Relaxed structures from a DFT study of the step O-HfI3* + H2O → O-HfI2(OH)* + HI (earlier: HfI4 binds at O-H and loses I as HI) on α-cristobalite SiO2(101) with 4.9 single silanols per nm²

They can include metastable forms, forms that only their symmetry keeps from distorting, and reference structures, such as a clean host or a free molecule. Many lattices were held, and may come from another functional. Learned potentials proposed many of the starting structures, and made any amorphous part.

A slab (16 H, 1 Hf, 2 I, 65 O and 32 Si atoms), relaxed in r2SCAN+rVV10 with the first 40 atoms held:
116
Lattice="12.8567 0 0 -2.0524 12.6918 0 0 0 21" pbc="T T F"
H 7.08 2.814 4.75
H 3.353 5.987 4.75
H -0.375 9.16 4.75
H 8.755 12.333 4.75
H 1.73 0.184 5.224
H 10.859 3.357 5.224
H 7.132 6.53 5.224
H 3.405 9.703 5.224
O 5.86 1.102 6.082
Si 6.589 2.542 6.105
O 2.133 4.275 6.082
Si 2.862 5.715 6.105
O 11.262 7.448 6.082
Si -0.866 8.888 6.105
O 7.535 10.621 6.082
Si 8.264 12.061 6.105
O 9.267 0.518 6.524
O 5.539 3.691 6.524
O 1.812 6.864 6.524
O 10.941 10.037 6.524
Si 2.254 0.295 6.593
O 0 2.816 6.648
Si 11.383 3.467 6.593
O 9.129 5.989 6.648
Si 7.656 6.64 6.593
O 5.402 9.162 6.648
Si 3.929 9.813 6.593
O 1.675 12.335 6.648
O 2.383 1.84 7.04
O 11.512 5.013 7.04
O 7.785 8.186 7.04
O 4.058 11.358 7.04
Si 5.232 0.017 7.095
Si 1.505 3.19 7.095
Si 10.634 6.363 7.095
Si 6.907 9.536 7.095
O 7.806 2.577 7.164
O 4.078 5.75 7.164
O 0.351 8.923 7.164
O 9.481 12.096 7.164
Si 9.105 1.718 7.607
O 10.409 2.673 7.618
Si 5.378 4.896 7.608
O 6.684 5.845 7.616
Si 1.647 8.063 7.596
O 2.952 9.018 7.619
Si 10.783 11.238 7.603
O -0.773 12.197 7.614
O 5.234 0.652 8.585
O 1.53 3.838 8.567
O 10.637 6.997 8.579
O 6.979 10.169 8.573
O 8.907 1.145 9.111
O 5.175 4.366 9.123
O 1.41 7.461 9.075
O 10.613 10.662 9.101
O 5.514 8.458 9.924
Si 4.569 0.409 10.033
O 0.055 2.17 9.963
Si 0.846 3.584 10
O 9.235 5.318 10.032
Si 9.993 6.753 10.037
Si 6.304 9.871 9.999
O 1.712 11.694 9.999
O -0.171 4.791 10.332
O 5.258 11.076 10.296
O 3.594 1.628 10.424
O 8.969 7.953 10.386
Si 9.39 1.332 10.649
Si 1.914 7.659 10.597
Si 11.077 10.886 10.639
Si 5.655 4.567 10.661
O 3.392 7.036 10.779
O 10.87 0.738 10.879
O 7.121 3.936 10.87
O -0.319 10.25 10.915
O 2.055 9.229 10.955
O -1.643 12.456 10.996
O 5.757 0.357 11.144
Si 12.417 1.131 11.114
O 9.465 2.887 11.066
O 2.003 3.598 11.125
O 5.766 6.122 11.102
O 11.173 6.789 11.141
Si 4.909 7.492 11.084
Si 1.236 10.612 11.114
Si 8.666 4.29 11.159
O 7.417 9.892 11.166
Si 5.037 12.198 11.426
Si 3.335 2.784 11.541
Si -0.386 5.899 11.5
Si 8.781 9.083 11.544
O 8.356 0.483 11.584
O 4.607 3.778 11.608
O 0.899 6.885 11.588
O 10.002 10.139 11.576
O 5.084 8.354 12.45
O -0.219 1.832 12.569
O 8.824 4.965 12.628
O 1.618 11.23 12.564
H 5.101 10.424 12.815
O 4.697 11.316 12.817
O -0.72 5.163 12.91
H 0.664 1.743 12.956
O 2.957 2.156 12.985
H -0.401 4.26 13.03
H 9.722 5.054 12.975
O 8.691 8.428 13.014
H 8.247 7.58 13.108
H 4.426 8.427 13.168
H 3.668 1.875 13.583
Hf 2.779 11.255 14.096
O 3.592 9.48 14.388
I 5.755 1.073 14.871
H 3.288 8.944 15.127
I 0.935 10.95 16.076

A slab (16 H, 1 Hf, 2 I, 65 O and 32 Si atoms), relaxed in rev-vdW-DF2 with the first 40 atoms held:
116
Lattice="12.8567 0 0 -2.0524 12.6918 0 0 0 21" pbc="T T F"
H 7.08 2.814 4.75
H 3.353 5.987 4.75
H -0.375 9.16 4.75
H 8.755 12.333 4.75
H 1.73 0.184 5.224
H 10.859 3.357 5.224
H 7.132 6.53 5.224
H 3.405 9.703 5.224
O 5.86 1.102 6.082
Si 6.589 2.542 6.105
O 2.133 4.275 6.082
Si 2.862 5.715 6.105
O 11.262 7.448 6.082
Si -0.866 8.888 6.105
O 7.535 10.621 6.082
Si 8.264 12.061 6.105
O 9.267 0.518 6.524
O 5.539 3.691 6.524
O 1.812 6.864 6.524
O 10.941 10.037 6.524
Si 2.254 0.295 6.593
O 0 2.816 6.648
Si 11.383 3.467 6.593
O 9.129 5.989 6.648
Si 7.656 6.64 6.593
O 5.402 9.162 6.648
Si 3.929 9.813 6.593
O 1.675 12.335 6.648
O 2.383 1.84 7.04
O 11.512 5.013 7.04
O 7.785 8.186 7.04
O 4.058 11.358 7.04
Si 5.232 0.017 7.095
Si 1.505 3.19 7.095
Si 10.634 6.363 7.095
Si 6.907 9.536 7.095
O 7.806 2.577 7.164
O 4.078 5.75 7.164
O 0.351 8.923 7.164
O 9.481 12.096 7.164
Si 9.107 1.714 7.63
O 10.418 2.674 7.649
Si 5.379 4.891 7.631
O 6.694 5.846 7.647
Si 1.647 8.058 7.618
Si 10.783 11.234 7.624
O -0.763 12.196 7.646
O 2.961 9.018 7.651
O 5.235 0.66 8.598
O 1.532 3.845 8.58
O 10.644 7.01 8.588
O 6.984 10.175 8.587
O 8.899 1.132 9.143
O 1.391 7.442 9.103
O 10.585 10.645 9.127
O 5.166 4.356 9.157
O 5.514 8.442 9.947
O 0.065 2.143 9.986
Si 0.838 3.58 10.02
O 9.239 5.295 10.034
Si 9.984 6.751 10.049
Si 6.299 9.872 10.021
O 1.715 11.67 10.013
Si 4.56 0.406 10.054
O -0.21 4.78 10.347
O 5.231 11.078 10.308
O 3.558 1.622 10.443
O 8.931 7.944 10.395
Si 1.918 7.627 10.633
Si 9.4 1.309 10.692
Si 5.662 4.549 10.706
Si 11.078 10.852 10.673
O 3.398 6.975 10.799
O 10.883 0.687 10.918
O 7.133 3.894 10.91
O -0.315 10.179 10.914
O 2.094 9.203 11.004
O -1.602 12.427 11.048
O 9.508 2.872 11.121
Si 4.912 7.477 11.125
Si 1.24 10.584 11.14
O 5.743 0.377 11.19
Si 12.436 1.105 11.16
O 1.993 3.626 11.165
Si 8.685 4.277 11.195
O 5.798 6.11 11.165
O 11.158 6.81 11.178
O 7.405 9.91 11.212
Si -0.41 5.885 11.537
Si 5.019 12.187 11.472
O 8.356 0.469 11.644
Si 3.317 2.777 11.584
O 0.899 6.857 11.645
Si 8.76 9.06 11.587
O 10.002 10.113 11.635
O 4.613 3.758 11.669
O 5.052 8.373 12.49
O -0.204 1.821 12.623
O 1.588 11.218 12.604
O 8.852 4.986 12.664
H 5.056 10.364 12.817
O -0.78 5.135 12.949
O 4.67 11.279 12.858
H 0.693 1.735 13.009
O 2.914 2.139 13.033
H 9.764 5.025 13.018
H -0.45 4.224 13.07
H 8.355 7.444 13.1
O 8.646 8.371 13.054
H 4.4 8.401 13.233
H 3.63 1.832 13.634
Hf 2.732 11.205 14.161
O 3.547 9.42 14.464
I 5.696 1.024 14.954
H 3.247 8.873 15.209
I 0.831 10.909 16.092

A slab (16 H, 1 Hf, 2 I, 65 O and 32 Si atoms), relaxed in PBEsol with the first 40 atoms held:
116
Lattice="12.8567 0 0 -2.0524 12.6918 0 0 0 21" pbc="T T F"
H 7.08 2.814 4.75
H 3.353 5.987 4.75
H -0.375 9.16 4.75
H 8.755 12.333 4.75
H 1.73 0.184 5.224
H 10.859 3.357 5.224
H 7.132 6.53 5.224
H 3.405 9.703 5.224
O 5.86 1.102 6.082
Si 6.589 2.542 6.105
O 2.133 4.275 6.082
Si 2.862 5.715 6.105
O 11.262 7.448 6.082
Si -0.866 8.888 6.105
O 7.535 10.621 6.082
Si 8.264 12.061 6.105
O 9.267 0.518 6.524
O 5.539 3.691 6.524
O 1.812 6.864 6.524
O 10.941 10.037 6.524
Si 2.254 0.295 6.593
O 0 2.816 6.648
Si 11.383 3.467 6.593
O 9.129 5.989 6.648
Si 7.656 6.64 6.593
O 5.402 9.162 6.648
Si 3.929 9.813 6.593
O 1.675 12.335 6.648
O 2.383 1.84 7.04
O 11.512 5.013 7.04
O 7.785 8.186 7.04
O 4.058 11.358 7.04
Si 5.232 0.017 7.095
Si 1.505 3.19 7.095
Si 10.634 6.363 7.095
Si 6.907 9.536 7.095
O 7.806 2.577 7.164
O 4.078 5.75 7.164
O 0.351 8.923 7.164
O 9.481 12.096 7.164
Si 9.108 1.716 7.626
O 10.416 2.674 7.637
Si 5.381 4.896 7.629
O 6.693 5.846 7.633
Si 1.647 8.06 7.612
O 2.958 9.018 7.639
Si 10.784 11.237 7.619
O -0.765 12.196 7.634
O 5.222 0.633 8.605
O 1.536 3.834 8.579
O 10.651 6.999 8.586
O 6.989 10.163 8.586
O 8.913 1.158 9.148
O 1.39 7.458 9.098
O 10.598 10.677 9.131
O 5.191 4.403 9.17
O 5.48 8.462 9.932
O 0.056 2.144 9.979
Si 0.838 3.572 10.013
O 9.22 5.301 10.019
Si 9.981 6.744 10.038
Si 6.298 9.867 10.015
Si 4.561 0.406 10.069
O 1.68 11.696 10.069
O -0.206 4.775 10.324
O 5.255 11.09 10.293
O 8.946 7.947 10.369
O 3.597 1.649 10.45
Si 1.881 7.647 10.636
Si 9.372 1.341 10.706
Si 5.638 4.619 10.73
Si 11.042 10.883 10.687
O 3.364 7.024 10.825
O 10.859 0.761 10.973
O 7.107 3.995 10.992
O 2.024 9.218 11.015
O -0.354 10.232 10.971
O 9.436 2.898 11.145
Si 4.87 7.543 11.138
O -1.663 12.451 11.085
O 5.748 0.359 11.19
Si 12.418 1.149 11.18
O 1.984 3.617 11.158
Si 8.672 4.329 11.216
O 5.741 6.172 11.208
O 11.147 6.79 11.169
O 7.393 9.878 11.209
Si 1.202 10.606 11.185
Si -0.422 5.865 11.517
Si 5.024 12.174 11.47
O 8.342 0.474 11.643
Si 3.321 2.797 11.581
O 0.871 6.851 11.633
Si 8.753 9.04 11.572
O 9.965 10.122 11.622
O 4.585 3.81 11.668
O 5 8.492 12.462
O -0.176 1.899 12.617
O 8.936 5.064 12.656
H 4.989 10.273 12.688
O 1.578 11.197 12.659
O 4.679 11.226 12.826
O -0.803 5.092 12.911
H 9.875 5.067 12.949
H 0.746 1.842 12.955
O 2.912 2.164 13.026
H -0.502 4.163 12.989
H 8.537 7.349 13.026
O 8.636 8.32 13.018
H 4.381 8.518 13.257
H 3.625 1.808 13.609
Hf 2.804 11.175 14.137
O 3.581 9.364 14.397
I 5.689 1.019 14.87
H 3.24 8.834 15.138
I 1.096 10.822 16.217
